Simulation summary

Formula, Case, Method, Remark, Initial-state energy (molecule next to the bond) referenced to the free gas and the bare glass [eV]
amorphous phase of Nb₂O₅, "reaction Nb-O + H2 → Nb-H + H-O of one molecule with one Nb-O bond, attack on the Nb of one NbO5 unit, at a 1.88 Å bond selected for a low-lying TS and product, leaving O shared by 2 Nb at an angle of 99°", rev-vdW-DF2 on r2SCAN+rVV10 geometries, not checked against measurements; a learned potential made the glass; the search is unsure in glasses with a metal, 0.58
amorphous phase of Y₂Si₂O₇, "reaction Si-O + NH3 → Si-NH2 + H-O of one molecule with one Si-O bond, for cleavage of one typical Si–O bond of length 1.64 Å, Si center bound to 4 O, departing O bound to 2 Si and 1 Y, angles at O of 101° and 121° to the bond", PBE0-D3(BJ) on r2SCAN+rVV10 geometries, not checked against measurements; a learned potential made the glass; other bonds change too; the search is unsure in glasses with a metal; includes a lasting rearrangement of the glass, 2.00
amorphous phase of SrTiO₃, "reaction Ti-O + NH3 → Ti-NH2 + H-O of one molecule with one Ti-O bond, at one 1.92 Å bond picked as typical, with the attacked Ti bonded to 5 O, and the leaving O to 3 Ti and 2 Sr at angles of 84°, 92°, 102° and 114° to the bond", PBE0-D3(BJ) on r2SCAN+rVV10 geometries, not checked against measurements; a learned potential made the glass; other bonds change too; the search is unsure in glasses with a metal, 0.81
fluorosilicate glass (SiOF) with 7% F (modelled as Si36F8O68), "reaction Si-O + HBr → Si-Br + H-O of one molecule with one Si-O bond, at one 1.62 Å bond picked for a low transition state, with the attacked Si bonded to 1 F and 3 O, and the leaving O to 2 Si at an angle of 133° to the bond", r2SCAN on r2SCAN+rVV10 geometries, not checked against measurements; the glass is a bond-switching model, -0.07
amorphous phase of ZrSiO₄, "reaction Si-O + H2 → Si-H + H-O of one molecule with one Si-O bond, one bond chosen as representative, 1.64 Å long, coordination 4 O at the attacked Si and 2 Si at the leaving O, angle at that O 120°", PBE0-D3(BJ) on r2SCAN+rVV10 geometries, not checked against measurements; a learned potential made the glass; the search is unsure in glasses with a metal, 0.05
"silicon oxycarbide (amorphous, 9 at% C, 0 at% H, model formula Si₄₂C₁₀O₆₄)", "reaction Si-C + H2S → Si-SH + H-C of one molecule with one Si-C bond, at one 1.97 Å Si–C bond picked for a low product, with the attacked Si bonded to 3 O and 1 C, and the leaving C to 4 Si at 100°, 110° and 111° to the bond", r2SCAN on r2SCAN+rVV10 geometries, not checked against measurements; the glass is a bond-switching model, -0.15
"a-SiCN:H (21 at.% H, Si₄₆N₃₂C₂₆H₂₈)", "reaction Si-H + H2 → Si-H + H2 of one molecule with one Si-H bond, at one Si–H bond of length 1.49 Å chosen for a low saddle-point energy, with nearest neighbours 1 H, 1 N and 2 C for the attacked atom and 1 Si for the leaving atom", rev-vdW-DF2 on r2SCAN+rVV10 geometries, not checked against measurements; the glass is a bond-switching model; this glass's gap and easiest reactions may be those of defects, -0.18
amorphous phase of Hf₂Si₂O₅N₂, "reaction Hf-O + NH3 → Hf-NH2 + H-O of one molecule with one Hf-O bond, at one 2.33 Å bond taken as typical, where the attacked hafnium bonds to 5 O and 2 N and the departing oxygen to 1 Si and 2 Hf, making angles of 87° and 108° with the bond", PBE0-D3(BJ) on r2SCAN+rVV10 geometries, not checked against measurements; a learned potential made the glass; other bonds change too; the search is unsure in glasses with a metal, 0.02